Calculated properties

At the GGA-PBEsol level, adsorbed atomic O on the (110) surface of NiAl (Pm-3m) (unreconstructed, with the step along [1-11], on the vicinal (5 4 -1) surface with terraces 10.5 Å wide, one O per 9.9 Å of step, with O at the step, bonded to 1 Al of the step's edge, 1 Al of the terrace and 1 Ni of the step's edge) (remark: not checked against measurements) shows an energy relative to the most stable terrace site of -0.29 eV.

At the rev-vdW-DF2 level, one Pd atom replacing one Al atom 1.1 Å under the Al-terminated (110) face of Al₃Ta (remark: this method missed its lab check on pure metals) shows a substitutional energy of Pd at the Al site (μ_Pd and μ_Al from the pure solids) of -0.14 eV and an energy of the impurity at this site relative to the same kind of site 4.0 Å deep (negative means more stable here) of -0.51 eV.

At the r²SCAN+rVV10 level, ZnEt2 adsorbed on InP(100)-(2×2), ending in P dimers with one H each (coverage 0.72 per nm², intact) shows a shortest bond from adsorbate Zn to surface P of 2.94 Å and a largest change in d(Zn–C) from the free to the adsorbed molecule of 0.017 Å.

At the optB88-vdW//rev-vdW-DF2 level, NH₂ on Ru/Si-terminated CsCl-type RuSi(110) precovered with 6.2 N atoms per square nanometre (0.97 nm² cell) (remark: the same calculation in rev-vdW-DF2 missed its lab check on clean surfaces; the surface itself rearranges; an adsorbed state may be short-lived) shows a formation energy relative to NH₃(g) and H₂(g) of -0.73 eV and an adsorption energy difference from the bare surface (positive if weaker) of -0.37 eV.